ωB97X-D3(BJ) run on exchange reaction WH(CH3)5(g) + BH3(g) → WH2(CH3)4(g) + BH2CH3(g) finished: W–C interatomic distance for the bond that reacts in the first reactant = 2.13 angstrom, Mayer bond index for the W-C bond that reacts in the first reactant = 1.08, Hirshfeld stockholder charge of the first reactant's tungsten atom = 0.58 e, length of the reacting B–H bond in the second reactant = 1.20 angstrom, Mayer bond order (MBO) of the reactive B–H bond in the second reactant = 0.98, B Hirshfeld charge (reactant 2) = 0.18 e